Relaxed structures from a DFT study of Sr on Y's site in YAl3N4 (Cm)

They can include metastable forms and reference structures, such as a clean host or a free molecule. Learned potentials proposed many of the starting structures, and made any amorphous part.

A periodic cell (Al27N36SrY8, charge +2, net moment 1 μB), relaxed in HSE06 with forces of up to 0.19 eV/Å left:
72
Lattice="0 -9.8123 0 9.1326 0 5.0285 -8.6343 -4.9061 5.0669" pbc="T T T"
Y 0.202 -2.943 0.232
N 1.64 -1.135 1.049
N 0.037 -7.942 1.317
N 0.158 -4.731 1.325
Al 1.701 -8.089 2.048
Al 1.846 -4.98 2.097
Al -1.376 -8.073 2.443
Al -1.342 -4.902 2.429
Al 2.463 -1.914 2.48
Al -1.751 -11.442 2.608
N -1.189 -9.855 3.304
N 4.45 -1.697 3.31
N -1.216 -3.193 3.364
N 4.728 -8.155 3.462
N -1.299 -6.49 3.501
N 4.775 -4.975 3.49
N 1.209 -8.206 3.911
N 1.241 -4.945 3.95
N -4.654 -3.32 3.949
N 6.879 -0.07 3.859
N -4.573 -9.819 3.993
N -4.734 -6.548 3.951
N 1.385 -1.704 4.012
N 7.329 -3.255 4.059
Al -5.716 -4.911 4.289
Al -5.51 -11.478 4.445
Al 0.428 -9.871 4.411
Al -5.537 -8.214 4.488
Al 6.296 -8.082 4.544
Al 0.335 -6.567 4.487
Al 6.377 -4.921 4.51
Al 0.406 -3.286 4.467
Al 6.291 -1.762 4.499
Y 3.144 -8.175 4.975
Y 3.187 -4.945 5.018
Y -2.734 -3.335 5.048
Y -2.618 -9.803 5.075
Sr 8.903 -9.811 5.15
Y -2.827 -6.583 5.084
Y 3.258 -11.437 5.236
N -6.304 -4.833 6.151
N -2.461 -4.953 6.343
N -2.592 -11.482 6.353
N 3.327 -9.709 6.424
N 3.321 -6.582 6.364
N 3.334 -3.356 6.393
N -5.836 -11.491 6.521
N 0.083 -9.85 6.473
N -2.499 -8.202 6.454
N 6.012 -8.156 6.526
N 0.126 -6.609 6.495
N 6.024 -4.933 6.514
N 0.07 -3.28 6.455
N 5.915 -1.65 6.457
N -5.689 -8.387 6.575
Al -0.883 -11.481 7.12
Al 5.011 -6.55 7.131
Al -0.743 -4.962 7.08
Al 5.002 -3.388 7.142
Al 5.002 -9.701 7.163
Al -0.795 -8.196 7.187
Al -4.047 -11.476 7.5
Al 1.826 -9.81 7.503
Al -3.966 -8.351 7.513
Al 1.839 -6.578 7.485
Al 1.801 -3.302 7.46
Al -3.379 -4.907 7.884
N 2.028 -11.47 8.41
N 1.793 -4.925 8.362
N 1.907 -8.234 8.576
N -1.393 -11.46 9.005
Y 0.549 -11.281 10.022

A periodic cell (Al27N36SrY8, charge +1), relaxed in HSE06 with forces of up to 0.13 eV/Å left:
72
Lattice="0 -9.8123 0 9.1326 0 5.0285 -8.6343 -4.9061 5.0669" pbc="T T T"
Y -0.043 -6.564 0.038
N 0.162 -8.245 1.277
N 0.16 -4.905 1.328
N 0.178 -1.672 1.346
Al 1.835 -8.191 2.025
Al 1.867 -4.894 2.048
Al 1.871 -1.64 2.075
Al -1.286 -8.281 2.386
Al -1.305 -4.944 2.439
Al -1.305 -1.649 2.401
N 4.742 -8.169 3.346
N -1.191 -9.877 3.447
N -1.186 -6.603 3.379
N -1.215 -3.297 3.4
N 4.67 -4.855 3.452
N 4.646 -1.608 3.469
N -4.668 -9.787 3.927
N 1.305 -8.205 3.92
N -4.621 -6.526 3.896
N 1.3 -4.91 3.936
N -4.495 -13.01 4.03
N 1.408 -1.658 4.008
Al 6.353 -8.209 4.41
Al 0.414 -6.578 4.398
Al 6.307 -4.883 4.447
Al 0.414 -3.27 4.38
Al 6.334 -1.609 4.425
Al -5.513 -11.422 4.494
Al 0.426 -9.85 4.463
Al -5.522 -8.143 4.459
Al -5.312 -4.839 4.459
Y 3.254 -8.409 4.91
Y -2.732 -9.751 5.004
Y -2.682 -6.542 4.974
Y 3.194 -5.054 5.028
Y -2.575 -13.011 5.12
Y 3.306 -1.93 5.175
N 3.424 -6.76 6.226
N 3.323 -10.007 6.345
N -2.59 -4.934 6.332
N -2.604 -11.322 6.395
N -2.573 -8.127 6.381
N -5.794 -4.908 6.432
N -0.027 -13.013 6.468
N -5.824 -11.434 6.504
N 0.105 -9.775 6.517
N 6.038 -8.262 6.468
N -5.797 -8.17 6.488
N 0.134 -6.515 6.488
N 6.022 -4.949 6.496
N 5.949 -1.712 6.469
N 3.201 -3.685 6.788
Al 5.04 -9.866 7.1
Al -0.873 -8.152 7.131
Al 5.1 -6.639 7.054
Al -0.922 -4.932 7.116
Al -0.938 -11.33 7.159
Al 5.184 -3.352 7.242
Al 1.942 -6.623 7.287
Al 1.581 -12.837 7.435
Al -4.071 -11.417 7.492
Al 1.862 -9.777 7.478
Al -4.055 -8.146 7.491
Al -4.044 -4.919 7.464
N 2.461 -4.627 7.895
N 2.008 -8.103 8.442
N 1.955 -11.389 8.507
N -1.454 -11.421 9.009
N -1.434 -8.162 8.997
N -1.421 -4.918 8.953
Sr 0.817 -4.977 9.809
Y 0.505 -8.174 10.083

A periodic cell (Al27N36SrY8, net moment 1 μB), relaxed in HSE06 with forces of up to 0.17 eV/Å left:
72
Lattice="0 -9.8123 0 9.1326 0 5.0285 -8.6343 -4.9061 5.0669" pbc="T T T"
Y -0.011 -6.549 0.02
Y -0.012 -3.264 0.023
N 0.144 -4.906 1.348
N 0.149 -8.132 1.388
N 0.152 -1.679 1.384
Al 1.841 -8.17 2.09
Al 1.848 -4.904 2.086
Al 1.842 -1.641 2.091
Al -1.327 -8.191 2.45
Al -1.324 -1.622 2.447
Al -1.326 -4.904 2.464
N 4.7 -8.175 3.409
N -1.212 -6.54 3.446
N 4.687 -4.907 3.447
N -1.213 -3.27 3.448
N 4.702 -1.637 3.409
N -1.212 -9.813 3.465
N 1.306 -11.442 3.985
N -4.649 -9.813 3.971
N 1.308 -8.177 3.986
N -4.61 -6.548 3.978
N 1.293 -4.906 3.967
N -4.611 -3.261 3.978
Al 6.325 -8.194 4.437
Al 6.325 -1.616 4.44
Al -5.528 -11.448 4.491
Al 0.404 -9.81 4.483
Al -5.525 -8.176 4.49
Al 0.399 -6.547 4.457
Al -5.423 -4.905 4.51
Al 6.311 -4.905 4.461
Al 0.401 -3.264 4.455
Y 3.245 -8.193 5.029
Y 3.243 -1.626 5.025
Y -2.687 -13.063 5.052
Y -2.721 -9.808 5.051
Y -2.686 -6.569 5.051
Y 3.207 -4.903 5.061
N -2.585 -4.909 6.348
N -2.571 -11.433 6.402
N 3.342 -9.815 6.386
N -2.571 -8.194 6.405
N 3.361 -6.561 6.382
N 3.361 -3.252 6.383
N -5.817 -11.442 6.524
N 0.101 -9.812 6.535
N -5.816 -8.182 6.523
N 6.013 -8.18 6.502
N 0.091 -6.551 6.522
N -5.815 -4.906 6.497
N 6.016 -4.906 6.511
N 0.091 -3.261 6.519
N 6.013 -1.63 6.504
Al 5.054 -9.811 7.13
Al 5.077 -6.55 7.134
Al -0.906 -4.906 7.138
Al 5.078 -3.261 7.133
Al -0.88 -11.433 7.159
Al -0.88 -8.192 7.159
Al 1.851 -12.997 7.425
Al 1.852 -6.629 7.426
Al -4.053 -11.441 7.507
Al 1.868 -9.812 7.505
Al -4.054 -8.184 7.508
Al -4.032 -4.906 7.497
N 2.179 -4.908 8.269
N 1.987 -11.454 8.492
N 1.988 -8.171 8.495
N -1.438 -11.445 9.021
N -1.438 -8.177 9.022
N -1.484 -4.906 8.962
Sr 0.638 -4.903 9.981

A periodic cell (Al27N36SrY8, charge -1), relaxed in HSE06 with forces of up to 0.11 eV/Å left:
72
Lattice="0 -9.8123 0 9.1326 0 5.0285 -8.6343 -4.9061 5.0669" pbc="T T T"
N 0.137 -4.906 1.331
N 0.17 -8.067 1.416
N 0.171 -1.745 1.416
Al 1.86 -8.167 2.093
Al 1.841 -4.905 2.074
Al 1.861 -1.642 2.093
Al -1.315 -8.162 2.46
Al -1.325 -4.906 2.461
Al -1.315 -1.651 2.459
N -1.209 -9.813 3.444
N 4.681 -8.16 3.409
N 4.707 -4.907 3.437
N 4.681 -1.654 3.41
N -1.226 -6.528 3.467
N -1.227 -3.284 3.467
N 1.294 -11.444 3.988
N -4.62 -9.81 3.966
N 1.295 -8.174 3.988
N -4.626 -6.55 3.955
N 1.287 -4.903 3.954
N -4.626 -3.258 3.956
Al 6.305 -8.182 4.428
Al 6.304 -1.627 4.43
Al -5.519 -11.443 4.471
Al 0.404 -9.81 4.474
Al -5.518 -8.178 4.472
Al 0.395 -6.541 4.474
Al -5.526 -4.904 4.451
Al 6.327 -4.905 4.456
Al 0.395 -3.267 4.473
Y 3.222 -11.434 5.035
Y -2.698 -9.811 5.049
Y 3.222 -8.19 5.035
Y -2.721 -6.553 5.049
Y 3.213 -4.907 5.039
Sr 9.116 0 5.019
Y -2.721 -13.073 5.05
Y -8.622 -11.456 5.062
Y -8.622 -8.169 5.061
N -2.561 -11.438 6.399
N 3.372 -9.812 6.389
N -2.56 -8.187 6.399
N 3.378 -6.557 6.354
N -2.583 -4.907 6.352
N 3.378 -3.255 6.354
N -5.802 -11.432 6.515
N 0.106 -9.811 6.522
N -5.802 -8.19 6.515
N 6.036 -8.177 6.495
N 0.098 -6.54 6.511
N -5.809 -4.905 6.525
N 6.031 -4.904 6.5
N 0.1 -3.269 6.511
N 6.037 -1.632 6.497
Al -0.858 -11.447 7.144
Al 5.079 -9.81 7.124
Al -0.857 -8.175 7.144
Al 5.072 -6.547 7.116
Al -0.887 -4.906 7.131
Al 5.071 -3.263 7.117
Al -4.05 -11.435 7.501
Al 1.886 -9.812 7.497
Al -4.049 -8.19 7.501
Al 1.897 -6.534 7.481
Al -4.027 -4.907 7.508
Al 1.896 -3.279 7.48
N 2.076 -4.907 8.389
N 2.007 -11.452 8.471
N 2.009 -8.173 8.472
N -1.559 -4.905 8.928
N -1.428 -11.449 9.012
N -1.429 -8.171 9.012

A periodic cell (Al27N36SrY8, net moment 1 μB), relaxed in HSE06:
72
Lattice="0 -9.8123 0 9.1326 0 5.0285 -8.6343 -4.9061 5.0669" pbc="T T T"
N 0.144 -4.906 1.343
N 0.17 -8.1 1.395
N 0.17 -1.712 1.394
Al 1.856 -8.175 2.082
Al 1.85 -4.905 2.078
Al 1.856 -1.635 2.082
Al -1.3 -8.161 2.468
Al -1.324 -4.908 2.462
Al -1.3 -1.654 2.467
N -1.214 -9.814 3.439
N 4.675 -8.158 3.427
N 4.723 -4.908 3.43
N 4.674 -1.657 3.427
N -1.235 -6.531 3.477
N -1.235 -3.284 3.477
N -4.605 -9.81 3.956
N 1.288 -8.178 3.971
N -4.616 -6.539 3.968
N 1.294 -4.904 3.953
N -4.617 -3.27 3.968
N 1.288 -1.629 3.971
Al -5.504 -11.443 4.47
Al 0.401 -9.811 4.464
Al -5.503 -8.179 4.47
Al 6.257 -8.092 4.455
Al 0.404 -6.544 4.455
Al -5.549 -4.906 4.472
Al 6.337 -4.905 4.456
Al 0.404 -3.265 4.455
Al 6.257 -1.718 4.454
Y 3.197 -11.447 5.049
Sr 8.979 -9.811 4.997
Y 3.197 -8.18 5.05
Y 3.224 -4.906 5.037
Y -2.717 -13.096 5.084
Y -8.6 -11.455 5.07
Y -2.691 -9.813 5.052
Y -8.6 -8.169 5.07
Y -2.717 -6.529 5.085
N -2.556 -11.45 6.397
N 3.377 -9.814 6.383
N -2.557 -8.176 6.397
N 3.389 -6.544 6.368
N 3.389 -3.269 6.368
N -5.801 -11.436 6.514
N 0.11 -9.812 6.518
N -5.801 -8.187 6.513
N 6.05 -8.177 6.472
N 0.13 -6.546 6.5
N -5.789 -4.905 6.537
N -2.537 -4.906 6.476
N 6.044 -4.905 6.495
N 0.131 -3.265 6.501
N 6.051 -1.635 6.473
Al -0.768 -4.906 7.045
Al -0.845 -11.447 7.136
Al 5.084 -9.812 7.113
Al -0.845 -8.176 7.135
Al 5.081 -6.535 7.127
Al 5.081 -3.276 7.127
Al -4.056 -11.433 7.493
Al 1.897 -9.814 7.498
Al -4.056 -8.194 7.493
Al 1.921 -6.535 7.502
Al -4.074 -4.908 7.528
Al 1.921 -3.28 7.502
N 2.029 -4.908 8.436
N 2.021 -11.448 8.473
N 2.021 -8.179 8.473
N -1.628 -4.905 8.836
N -1.41 -11.449 9.008
N -1.41 -8.173 9.007

A periodic cell (Al27N36SrY8, charge +3, net moment 2 μB), relaxed in DD-RSH-CAM with forces of up to 0.27 eV/Å left:
72
Lattice="0 -9.8123 0 9.1326 0 5.0285 -8.6343 -4.9061 5.0669" pbc="T T T"
Sr -0.226 -9.853 0.173
Y 0.126 -3.013 0.216
N 0.016 -7.957 1.294
N 0.135 -4.759 1.307
N 1.873 -0.838 1.288
Al 1.656 -7.947 2.058
Al 1.834 -4.958 2.084
Al -1.388 -8.076 2.432
Al -1.357 -4.921 2.428
Al -1.786 -11.459 2.614
Al 2.558 -1.978 2.559
N -1.181 -9.874 3.274
N 4.442 -1.719 3.334
N -1.22 -3.205 3.35
N 4.729 -8.167 3.461
N -1.299 -6.504 3.499
N 4.765 -4.986 3.485
N 1.208 -8.2 3.893
N -4.739 -6.548 3.948
N 1.23 -4.949 3.933
N -4.627 -3.3 3.927
N 6.887 -0.088 3.875
N -4.568 -9.813 3.987
N 1.388 -1.73 3.996
N 7.312 -3.278 4.053
Al -5.64 -4.885 4.176
Al -5.51 -11.464 4.423
Al 0.432 -9.88 4.377
Al -5.537 -8.228 4.473
Al 6.293 -8.091 4.543
Al 0.326 -6.565 4.488
Al 6.359 -4.946 4.503
Al 0.398 -3.301 4.459
Al 6.279 -1.779 4.501
Y 3.14 -8.175 4.973
Y 3.174 -4.956 5.01
Y -2.606 -9.812 5.064
Y -2.829 -6.594 5.081
Y -2.726 -3.35 5.057
Y 3.242 -11.448 5.286
N -6.198 -14.443 6.129
N -2.597 -11.488 6.342
N 3.318 -9.698 6.43
N -2.502 -8.213 6.443
N 3.304 -6.585 6.37
N -2.474 -4.972 6.352
N 3.32 -3.387 6.409
N 5.899 -1.664 6.447
N -5.844 -11.441 6.517
N 0.08 -9.855 6.465
N 6.003 -8.158 6.523
N 0.122 -6.61 6.506
N 6.016 -4.946 6.51
N 0.064 -3.299 6.461
N -5.714 -8.365 6.564
Al -0.893 -11.49 7.111
Al 5.001 -6.561 7.115
Al -0.762 -4.974 7.079
Al 5.005 -3.392 7.12
Al 4.991 -9.691 7.158
Al -0.803 -8.207 7.173
Al -4.04 -11.482 7.498
Al 1.82 -9.805 7.502
Al -3.948 -8.376 7.508
Al 1.83 -6.578 7.492
Al 1.787 -3.319 7.471
Al -3.362 -4.916 7.903
N 2.03 -11.472 8.397
N 1.808 -4.937 8.419
N 1.893 -8.231 8.602
N -1.408 -11.47 8.993
Y 0.532 -11.305 9.989

A periodic cell (Al27N36SrY8, charge +2, net moment 1 μB), relaxed in DD-RSH-CAM with forces of up to 0.24 eV/Å left:
72
Lattice="0 -9.8123 0 9.1326 0 5.0285 -8.6343 -4.9061 5.0669" pbc="T T T"
Y 0.204 -2.949 0.222
N 1.643 -1.13 1.051
N 0.032 -7.95 1.316
N 0.158 -4.73 1.324
Al 1.693 -8.091 2.046
Al 1.844 -4.978 2.098
Al -1.376 -8.076 2.442
Al -1.34 -4.899 2.43
Al 2.456 -1.916 2.477
Al -1.751 -11.442 2.615
N -1.194 -9.857 3.314
N 4.456 -1.695 3.315
N -1.219 -3.194 3.37
N 4.736 -8.156 3.467
N -1.294 -6.491 3.498
N 4.777 -4.972 3.49
N 1.21 -8.209 3.91
N -4.728 -6.548 3.95
N -4.655 -3.318 3.948
N 6.879 -0.071 3.862
N -4.578 -9.819 3.992
N 1.241 -4.945 3.951
N 1.382 -1.705 4.01
N 7.327 -3.253 4.059
Al -5.714 -4.913 4.286
Al -5.514 -11.479 4.44
Al 0.424 -9.871 4.407
Al -5.535 -8.212 4.483
Al 6.296 -8.082 4.547
Al 0.336 -6.567 4.48
Al 6.375 -4.921 4.509
Al 0.404 -3.287 4.465
Al 6.293 -1.761 4.503
Y 3.145 -8.178 4.973
Y 3.188 -4.944 5.017
Y -2.627 -9.804 5.081
Sr 8.914 -9.81 5.133
Y -2.821 -6.581 5.082
Y -2.74 -3.335 5.053
Y 3.255 -11.437 5.23
N -6.31 -4.83 6.141
N -2.461 -4.952 6.345
N -2.592 -11.483 6.356
N 3.326 -9.713 6.423
N 3.322 -6.584 6.359
N 3.335 -3.352 6.389
N -5.839 -11.493 6.528
N 0.082 -9.849 6.48
N -2.502 -8.2 6.452
N 6.01 -8.156 6.53
N 0.125 -6.609 6.496
N 6.022 -4.932 6.517
N 0.072 -3.28 6.46
N 5.92 -1.65 6.463
N -5.69 -8.386 6.583
Al -0.885 -11.48 7.122
Al 5.007 -6.551 7.129
Al -0.746 -4.962 7.071
Al 4.998 -3.387 7.142
Al 4.997 -9.7 7.164
Al -0.801 -8.195 7.184
Al -4.041 -11.477 7.506
Al 1.831 -9.811 7.505
Al -3.965 -8.347 7.515
Al 1.843 -6.575 7.478
Al 1.808 -3.302 7.458
Al -3.368 -4.908 7.89
N 2.026 -11.47 8.414
N 1.808 -4.926 8.353
N 1.913 -8.233 8.573
N -1.394 -11.459 9.009
Y 0.546 -11.286 10.026

A periodic cell (Al27N36SrY8, charge +1), relaxed in DD-RSH-CAM with forces of up to 0.12 eV/Å left:
72
Lattice="0 -9.8123 0 9.1326 0 5.0285 -8.6343 -4.9061 5.0669" pbc="T T T"
Y -0.041 -6.561 0.035
N 0.161 -8.234 1.281
N 0.159 -4.904 1.325
N 0.178 -1.675 1.346
Al 1.832 -8.189 2.025
Al 1.864 -4.896 2.046
Al 1.869 -1.642 2.071
Al -1.283 -8.275 2.39
Al -1.3 -4.942 2.441
Al -1.297 -1.649 2.406
N 4.742 -8.172 3.348
N -1.188 -9.874 3.446
N -1.184 -6.598 3.385
N -1.209 -3.297 3.403
N 4.673 -4.859 3.453
N 4.648 -1.612 3.467
N -4.667 -9.788 3.927
N 1.305 -8.204 3.92
N -4.621 -6.525 3.897
N 1.302 -4.912 3.934
N -4.494 -13.012 4.028
N 1.406 -1.659 4.004
Al 6.351 -8.209 4.406
Al 0.414 -6.577 4.396
Al 6.306 -4.884 4.444
Al 0.416 -3.272 4.378
Al 6.332 -1.612 4.421
Al -5.512 -11.422 4.489
Al 0.426 -9.849 4.459
Al -5.522 -8.145 4.454
Al -5.313 -4.838 4.453
Y 3.253 -8.398 4.912
Y -2.73 -9.758 5.004
Y -2.684 -6.546 4.976
Y 3.194 -5.045 5.029
Y -2.576 -13.016 5.119
Y 3.302 -1.92 5.17
N 3.422 -6.752 6.227
N 3.323 -9.999 6.341
N -2.59 -4.936 6.332
N -2.602 -11.329 6.394
N -2.574 -8.133 6.379
N -5.795 -4.907 6.434
N -0.023 -13.016 6.477
N -5.823 -11.434 6.504
N 0.103 -9.778 6.521
N 6.036 -8.258 6.472
N -5.798 -8.172 6.489
N 0.133 -6.518 6.493
N 6.022 -4.946 6.501
N 5.947 -1.711 6.472
N 3.2 -3.682 6.787
Al 5.037 -9.864 7.099
Al -0.877 -8.155 7.131
Al 5.095 -6.636 7.055
Al -0.925 -4.934 7.119
Al -0.94 -11.334 7.159
Al 5.179 -3.352 7.241
Al 1.944 -6.625 7.288
Al 1.587 -12.84 7.437
Al -4.066 -11.421 7.491
Al 1.865 -9.779 7.476
Al -4.052 -8.152 7.49
Al -4.04 -4.921 7.465
N 2.461 -4.625 7.896
N 2.011 -8.105 8.441
N 1.959 -11.39 8.504
N -1.453 -11.422 9.009
N -1.435 -8.163 8.997
N -1.428 -4.919 8.952
Sr 0.807 -4.97 9.818
Y 0.505 -8.173 10.081

A periodic cell (Al27N36SrY8, net moment 1 μB), relaxed in DD-RSH-CAM:
72
Lattice="0 -9.8123 0 9.1326 0 5.0285 -8.6343 -4.9061 5.0669" pbc="T T T"
Y -0.011 -6.551 0.023
Y -0.01 -3.262 0.021
N 0.141 -4.907 1.346
N 0.151 -8.13 1.386
N 0.151 -1.684 1.385
Al 1.838 -8.167 2.093
Al 1.844 -4.906 2.082
Al 1.837 -1.642 2.091
Al -1.319 -8.19 2.45
Al -1.324 -4.908 2.467
Al -1.319 -1.623 2.45
N 4.703 -8.176 3.411
N 4.697 -4.907 3.442
N -1.211 -3.273 3.449
N 4.703 -1.639 3.412
N -1.209 -9.813 3.465
N -1.21 -6.542 3.451
N -4.647 -9.81 3.969
N 1.308 -8.178 3.987
N -4.617 -6.547 3.975
N 1.295 -4.903 3.963
N -4.618 -3.262 3.975
N 1.307 -1.63 3.985
Al 6.324 -8.192 4.435
Al 0.403 -6.545 4.45
Al 0.401 -3.264 4.45
Al 6.324 -1.618 4.435
Al -5.526 -11.445 4.49
Al 0.404 -9.811 4.479
Al -5.528 -8.177 4.491
Al -5.422 -4.905 4.525
Al 6.314 -4.905 4.456
Y -2.689 -13.059 5.049
Y -2.717 -9.816 5.049
Y 3.242 -8.183 5.03
Y -2.69 -6.564 5.05
Y 3.214 -4.908 5.046
Y 3.24 -1.629 5.03
N -2.588 -4.907 6.347
N -2.57 -11.434 6.402
N 3.341 -9.813 6.382
N -2.57 -8.193 6.4
N 3.358 -6.552 6.383
N 3.358 -3.262 6.383
N -5.816 -11.441 6.527
N 0.101 -9.811 6.539
N -5.816 -8.183 6.529
N 6.012 -8.18 6.508
N 0.09 -6.548 6.525
N -5.817 -4.905 6.506
N 6.014 -4.905 6.512
N 0.09 -3.262 6.526
N 6.013 -1.63 6.507
Al 5.05 -9.812 7.128
Al 5.072 -6.549 7.13
Al -0.913 -4.906 7.136
Al 5.072 -3.261 7.13
Al -0.881 -11.431 7.157
Al -0.881 -8.192 7.157
Al 1.852 -12.992 7.426
Al 1.852 -6.633 7.426
Al -4.049 -11.444 7.508
Al 1.873 -9.813 7.504
Al -4.048 -8.183 7.507
Al -4.027 -4.908 7.501
N 2.184 -4.907 8.278
N 1.992 -11.453 8.497
N 1.992 -8.173 8.495
N -1.436 -11.446 9.019
N -1.436 -8.176 9.019
N -1.493 -4.904 8.956
Sr 0.626 -4.906 9.99

A periodic cell (Al27N36SrY8, charge -1), relaxed in DD-RSH-CAM with forces of up to 0.28 eV/Å left:
72
Lattice="0 -9.8123 0 9.1326 0 5.0285 -8.6343 -4.9061 5.0669" pbc="T T T"
N 0.14 -4.906 1.327
N 0.165 -8.075 1.418
N 0.165 -1.738 1.417
Al 1.851 -8.167 2.091
Al 1.84 -4.904 2.072
Al 1.85 -1.641 2.091
Al -1.311 -8.163 2.463
Al -1.317 -4.907 2.46
Al -1.311 -1.651 2.463
N -1.207 -9.813 3.449
N 4.686 -8.16 3.411
N 4.712 -4.907 3.434
N 4.686 -1.653 3.411
N -1.222 -6.528 3.468
N -1.222 -3.286 3.468
N 1.295 -11.445 3.989
N -4.622 -9.809 3.964
N 1.295 -8.174 3.99
N -4.627 -6.549 3.955
N 1.289 -4.903 3.951
N -4.626 -3.259 3.955
Al 6.306 -8.182 4.425
Al -5.53 -4.904 4.45
Al 6.307 -1.627 4.425
Al -5.518 -11.444 4.47
Al 0.404 -9.81 4.472
Al -5.52 -8.176 4.469
Al 0.395 -6.54 4.472
Al 6.327 -4.904 4.452
Al 0.395 -3.268 4.472
Y 3.224 -8.184 5.036
Y 3.217 -4.905 5.038
Y 3.223 -1.63 5.036
Y -2.718 -13.073 5.051
Y -8.624 -11.469 5.07
Y -2.699 -9.815 5.051
Y -8.624 -8.156 5.07
Y -2.718 -6.551 5.051
N -2.564 -11.439 6.395
N 3.369 -9.813 6.384
N -2.565 -8.186 6.394
N 3.377 -6.555 6.352
N -2.586 -4.907 6.352
N 3.378 -3.258 6.352
N -5.802 -11.434 6.52
N 0.104 -9.81 6.527
N -5.802 -8.187 6.519
N 6.033 -8.176 6.502
N 0.099 -6.538 6.516
N -5.811 -4.905 6.533
N 6.032 -4.905 6.502
N 0.099 -3.271 6.516
N 6.034 -1.633 6.501
Al -0.863 -11.449 7.14
Al 5.073 -9.811 7.12
Al -0.864 -8.172 7.138
Al 5.067 -6.545 7.115
Al -0.894 -4.906 7.133
Al 5.068 -3.264 7.115
Al -4.046 -11.438 7.501
Al 1.891 -9.813 7.496
Al -4.046 -8.188 7.501
Al 1.904 -6.533 7.484
Al -4.026 -4.907 7.509
Al 1.904 -3.279 7.483
N 2.082 -4.906 8.385
N 2.011 -11.45 8.474
N 2.009 -8.175 8.473
N -1.562 -4.903 8.928
N -1.428 -11.449 9.008
N -1.427 -8.171 9.007
Sr 0.481 -4.906 10.077

A periodic cell (Al27N36SrY8, net moment 1 μB), relaxed in DD-RSH-CAM:
72
Lattice="0 -9.8123 0 9.1326 0 5.0285 -8.6343 -4.9061 5.0669" pbc="T T T"
N 0.144 -4.906 1.341
N 0.169 -8.101 1.392
N 0.169 -1.712 1.392
Al 1.851 -8.175 2.083
Al 1.848 -4.905 2.079
Al 1.85 -1.635 2.082
Al -1.294 -8.162 2.468
Al -1.319 -4.908 2.462
Al -1.294 -1.654 2.468
N -1.21 -9.814 3.441
N 4.684 -8.161 3.429
N 4.724 -4.908 3.433
N 4.683 -1.654 3.428
N -1.23 -6.531 3.475
N -1.23 -3.284 3.475
N -4.605 -9.81 3.956
N 1.288 -8.178 3.972
N -4.617 -6.54 3.968
N 1.294 -4.904 3.954
N -4.618 -3.269 3.968
N 1.287 -1.629 3.972
Al -5.504 -11.443 4.468
Al 0.4 -9.811 4.464
Al -5.504 -8.179 4.467
Al 6.256 -8.086 4.46
Al 0.403 -6.544 4.453
Al -5.546 -4.905 4.468
Al 6.335 -4.905 4.455
Al 0.404 -3.265 4.453
Al 6.256 -1.724 4.458
Y 3.198 -11.445 5.046
Sr 8.991 -9.812 4.991
Y 3.198 -8.182 5.047
Y 3.223 -4.906 5.037
Y -2.716 -13.092 5.079
Y -8.6 -11.456 5.071
Y -2.692 -9.813 5.051
Y -8.6 -8.169 5.07
Y -2.716 -6.533 5.08
N -2.558 -11.449 6.397
N 3.374 -9.814 6.381
N -2.559 -8.178 6.396
N 3.387 -6.546 6.364
N 3.386 -3.267 6.364
N -5.802 -11.437 6.519
N 0.107 -9.811 6.524
N -5.802 -8.186 6.519
N 6.047 -8.176 6.477
N 0.126 -6.545 6.505
N -5.791 -4.905 6.541
N -2.542 -4.907 6.461
N 6.041 -4.905 6.5
N 0.126 -3.266 6.506
N 6.048 -1.636 6.478
Al -0.781 -4.906 7.038
Al -0.851 -11.447 7.137
Al 5.078 -9.812 7.112
Al -0.851 -8.176 7.137
Al 5.074 -6.534 7.127
Al 5.074 -3.276 7.127
Al -4.051 -11.434 7.494
Al 1.901 -9.814 7.501
Al -4.052 -8.194 7.494
Al 1.925 -6.535 7.502
Al -4.068 -4.908 7.52
Al 1.925 -3.28 7.502
N 2.038 -4.908 8.432
N 2.024 -11.449 8.475
N 2.024 -8.179 8.475
N -1.623 -4.905 8.848
N -1.411 -11.448 9.01
N -1.411 -8.173 9.01

A periodic cell (Al27N36SrY8, charge +1), relaxed in HSE06 with forces of up to 0.13 eV/Å left:
72
Lattice="0 -9.8123 0 9.1326 0 5.0285 -8.6343 -4.9061 5.0669" pbc="T T T"
N 0.146 -4.908 1.314
N 0.153 -8.153 1.361
N 0.185 -1.771 1.54
Al 1.846 -8.171 2.07
Al 1.858 -4.913 2.065
Al 1.986 -1.628 2.129
Al -1.332 -4.915 2.438
Al -1.419 -11.436 2.509
Al -1.317 -8.15 2.453
N -1.226 -9.802 3.434
N 4.682 -8.154 3.429
N 4.721 -4.906 3.419
N -1.219 -3.264 3.435
N 4.648 -1.652 3.422
N -1.238 -6.523 3.464
N 1.278 -8.172 3.946
N 1.288 -4.9 3.929
N -4.61 -9.799 3.957
N -4.623 -6.528 3.963
N -4.602 -3.268 3.972
N 1.305 -1.63 3.96
Al 0.4 -6.538 4.444
Al 6.331 -4.906 4.447
Al 0.416 -3.265 4.447
Al 6.247 -1.702 4.427
Al -5.501 -11.44 4.463
Al 0.398 -9.8 4.457
Al -5.506 -8.169 4.459
Al 6.272 -8.09 4.456
Al -5.549 -4.894 4.455
Y 3.188 -8.163 5.039
Y 3.22 -4.9 5.024
Y -8.595 -11.492 5.053
Y 3.202 -11.44 5.083
Y -2.7 -9.8 5.059
Y -2.718 -6.516 5.083
Y -2.692 -3.291 5.083
Sr 9.004 -0.127 5.065
N -2.56 -11.454 6.383
N 3.373 -9.786 6.382
N -2.559 -8.158 6.395
N 3.382 -6.531 6.367
N 3.385 -3.279 6.379
N -5.808 -11.441 6.505
N 0.109 -9.804 6.503
N -5.804 -8.181 6.509
N 6.046 -8.164 6.469
N 0.134 -6.54 6.488
N -5.797 -4.907 6.526
N -2.521 -4.903 6.5
N 6.046 -4.898 6.485
N 0.131 -3.257 6.479
N 6.045 -1.617 6.46
Al -0.846 -11.44 7.126
Al 5.073 -9.78 7.116
Al -0.842 -8.165 7.117
Al 5.078 -6.528 7.119
Al -0.741 -4.899 7.055
Al 5.075 -3.286 7.127
Al -4.056 -11.437 7.489
Al 1.893 -9.805 7.491
Al -4.051 -8.195 7.494
Al 1.913 -6.524 7.49
Al -4.064 -4.892 7.536
Al 1.91 -3.276 7.502
N 2.022 -11.44 8.461
N 2.002 -8.167 8.478
N 1.993 -4.901 8.456
N -1.591 -4.9 8.851
N -1.405 -11.439 8.997
N -1.411 -8.16 9
Y 0.516 -8.205 10.068
